With PBEsol, we obtain for InAlO3 [R32] a calculated density of 5.951 g/cc, a mean nearest-neighbour distance of 1.973 Å, a lattice parameter a of 5.192 Å, a lattice constant c of 13.61 Å and an average In-site bond length (6 nearest neighbors) of 2.181 Å. Calculations on In2BAlN4 [Pm] with PBEsol yield a calculated density of 5.766 g/cc, a mean nearest-neighbour distance of 1.786 Å, a lattice parameter a of 5.283 Å, a lattice parameter b of 3.226 Å, a lattice constant c of 5.466 Å and an angle between the a and c axes of the conventional cell of 90.95 deg. Calculations on beta-CdH2O2 with r2SCAN+rVV10 yield a calculated density of 5.006 g/cc, a mean nearest-neighbour distance of 1.238 Å, a lattice parameter a of 3.511 Å, a lattice constant c of 4.551 Å and an average Cd-site bond length (6 nearest neighbors) of 2.311 Å. In experiments on it, the density is 4.79 g/cm³ (given as specific gravity) and a = 3.5 Å (hP3). With LDA, we obtain for ordered Ga0.5Al0.5Sb [Ima2] a calculated density of 4.989 g/cc, a mean nearest-neighbour distance of 2.633 Å, a lattice parameter a of 8.620 Å, a lattice parameter b of 8.621 Å and a lattice constant c of 12.19 Å. With r2SCAN+rVV10, we obtain for AgSb2AlSe5 [P3m1] a calculated density of 6.043 g/cc, a mean nearest-neighbour distance of 2.715 Å, a lattice parameter a of 3.924 Å, a lattice constant c of 15.93 Å and a d_avg (Se site to first-shell neighbours) of 2.815 Å. Calculations on GeSi6C7 [I-4m2] with PBE yield a calculated density of 3.595 g/cc, a mean nearest-neighbour distance of 1.904 Å, a lattice parameter a of 3.120 Å, a lattice constant c of 30.87 Å and an average Ge-site bond length (4 nearest neighbors) of 1.967 Å. Calculations on BiLaO3 [R3c] with PBEsol yield a calculated density of 7.904 g/cc, a mean nearest-neighbour distance of 2.288 Å, a lattice parameter a of 6.234 Å, a lattice constant c of 14.82 Å and an average La-site bond length (6 nearest neighbors) of 2.427 Å. With PBEsol, we obtain for CdPbTe2 [P-4m2] a calculated density of 5.943 g/cc, a mean nearest-neighbour distance of 2.905 Å, a lattice parameter a of 4.755 Å, a lattice constant c of 7.103 Å and an average Pb-site bond length (4 nearest neighbors) of 3.111 Å. Calculations on ordered Sn1.25Si0.75C [Pm] with PBE yield a calculated density of 5.336 g/cc, a mean nearest-neighbour distance of 2.047 Å, a lattice parameter a of 6.593 Å, a lattice parameter b of 3.733 Å, a lattice constant c of 9.180 Å and an angle between the a and c axes of the conventional cell of 91.30 deg. Calculations on CuCo [P-3m1] with PBE yield a calculated density of 8.845 g/cc, a mean nearest-neighbour distance of 2.474 Å, a lattice parameter a of 2.524 Å, a lattice constant c of 8.335 Å and an average Cu-site bond length (12 nearest neighbors) of 2.555 Å. Calculations on TiNb4C2N3 [R-3m] with PBE yield a calculated density of 7.480 g/cc, a mean nearest-neighbour distance of 2.199 Å, a lattice parameter a of 3.119 Å, a lattice constant c of 38.38 Å and an average Ti-site bond length (6 nearest neighbors) of 2.193 Å. With PBEsol, we obtain for Ti3Fe5 [Im-3m] (biaxial ε_∥ = -2%, (001) plane) a calculated density of 7.460 g/cc, a mean nearest-neighbour distance of 2.482 Å, a shortest bond length from Fe to its first coordination sphere of 2.482 Å, a distance from Fe to its farthest first-shell neighbor of 2.482 Å and a lattice strain Δd/d_0 of the (001) planes of 1.722 %. Calculations on half-Heusler ScAuSn with PBE yield a calculated density of 8.671 g/cc, a mean nearest-neighbour distance of 2.820 Å, a lattice parameter a of 6.513 Å and an average Sc-site bond length (4 nearest neighbors) of 2.820 Å. Experimentally, it has a = 6.419 Å (MgAgAs type). Calculations on NbVC [P3m1] with PBE yield a calculated density of 6.847 g/cc, a mean nearest-neighbour distance of 2.097 Å, a lattice parameter a of 3.029 Å, a lattice constant c of 4.758 Å and an average Nb-site bond length (3 nearest neighbors) of 2.178 Å. Calculations on HfSnSi2O8 [Pmmm] with PBEsol yield a calculated density of 6.502 g/cc, a mean nearest-neighbour distance of 1.883 Å, a lattice parameter a of 2.955 Å, a lattice parameter b of 6.397 Å, a lattice constant c of 6.504 Å and an average Hf-site bond length (6 nearest neighbors) of 2.005 Å. With PBE+D3(BJ), we obtain for GeSn2S3Se3 [P3m1] a calculated density of 5.174 g/cc, a mean nearest-neighbour distance of 2.592 Å, a lattice parameter a of 3.677 Å, a lattice constant c of 17.63 Å and an average Ge-site bond length (6 nearest neighbors) of 2.548 Å. With PBE, we obtain for MnFePtNi [Pmmm] a calculated density of 11.52 g/cc, a mean nearest-neighbour distance of 2.630 Å, a lattice parameter a of 3.656 Å, a lattice parameter b of 3.782 Å, a lattice constant c of 3.800 Å and an average Fe-site bond length (12 nearest neighbors) of 2.649 Å. With PBEsol, we obtain for MgCuO2 [Amm2] a calculated density of 4.642 g/cc, a mean nearest-neighbour distance of 1.977 Å, a lattice parameter a of 4.045 Å, a lattice parameter b of 3.697 Å, a lattice constant c of 5.734 Å and an average Cu-site bond length (4 nearest neighbors) of 1.976 Å. With PBE, we obtain for Ge2Sb2Te5 [P1] (P1 order with 50% unlike pairs) a calculated density of 5.923 g/cc, a mean nearest-neighbour distance of 2.886 Å, a lattice parameter a of 7.495 Å, a lattice parameter b of 7.527 Å and a lattice constant c of 11.45 Å. When Ge2Sb2Te5 (phase not stated) is measured, the density is 6.15 g/cm³ (approximate). With PBEsol, we obtain for rock-salt SnTe (biaxial ε_∥ = +2%, (110) plane) a calculated density of 6.449 g/cc, a mean nearest-neighbour distance of 3.149 Å, a shortest bond length from Sn to its first coordination sphere of 3.149 Å, a distance from Sn to its farthest first-shell neighbor of 3.201 Å and a lattice strain Δd/d_0 of the (110) planes of -1.341 %. In the lab, unstrained SnTe (Fm-3m) shows a density of 6.445 g/cm³ (single crystal, 300 K). Calculations on Ag2Mn3VO8 [R-3m] with PBEsol yield a calculated density of 6.060 g/cc, a mean nearest-neighbour distance of 1.977 Å, a lattice parameter a of 5.951 Å, a lattice constant c of 14.99 Å and an average Ag-site bond length (4 nearest neighbors) of 2.154 Å. Calculations on WPI [P-6m2] with PBE+D3(BJ) yield a calculated density of 9.685 g/cc, a mean nearest-neighbour distance of 2.616 Å, a lattice parameter a of 3.332 Å, a lattice constant c of 12.19 Å and an average I-site bond length (3 nearest neighbors) of 2.795 Å. With PBEsol, we obtain for Mg2Cd3Hg3O8 [Pm] a calculated density of 7.580 g/cc, a mean nearest-neighbour distance of 2.070 Å, a lattice parameter a of 6.062 Å, a lattice parameter b of 3.458 Å, a lattice constant c of 11.93 Å and an angle between the a and c axes of the conventional cell of 102.2 deg. With r²SCAN, we obtain for Pb3Ta2O8 [C2] a calculated density of 9.250 g/cc, a mean nearest-neighbour distance of 1.991 Å, a lattice parameter a of 9.898 Å, a lattice parameter b of 5.951 Å, a lattice constant c of 7.767 Å and an angle between the a and c axes of the conventional cell of 119.3 deg.